HSE06 on r²SCAN geometries run on a-InGaZnO4, In atom (neighbours O at 2.09, 2.14 and 2.17 Å; H at 2.25 Å; nearest metal Zn at 2.79 Å; 1.63 Å from the defect) with the most spin in its sphere at an O vacancy holding one H (charge 0; as H on metal; the missing O was bonded to 1 In and 3 Zn; nearest metals In at 1.6 Å, Zn at 2.2 Å, Zn at 2.3 Å, Zn at 3.0 Å and In at 3.2 Å) (remark: a learned potential made the glass; it may ionize in a larger cell; this form is never the stable one in HSE06) finished: integrated s spin density within the atom's PAW sphere = 0.157 electrons, np↑ − np↓ within the atomic PAW sphere = 0.062 electrons, d-projected spin population within the atomic PAW sphere = 0.006 electrons